Calculations on PdK2BrCl3 (Amm2, No. 38) with DFT-PBE (remark: doubtful: it includes the strain energy of another functional's geometry) yield an energy of mixing ΔE_mix (reference states: K2PdCl4 and K2PdBr4, both in space group P4/mmm) of 0.923 meV per atom. Calculations on PdK2Br3Cl (Amm2, No. 38) with DFT-PBE (remark: doubtful: it includes the strain energy of another functional's geometry) yield an energy of mixing ΔE_mix (reference states: K2PdCl4 and K2PdBr4, both in space group P4/mmm) of 1.010 meV per atom.